Computed values

cubic MnSTe [F-43m, cubic]; DFT (r2SCAN); volume 19.3 Å³/atom